compound  symmetry  theory  remark  ΔH_mix relative to TiF2Cl2 (Cmmm) and TiF2Br2 (Cmmm) [meV per atom]
monoclinic Ti3F6Br5Cl  C2  PET-MAD-S 1.6+D3(BJ) (machine-learned potential)  doubtful: the cell and its end members may not have kept one structure  -0.878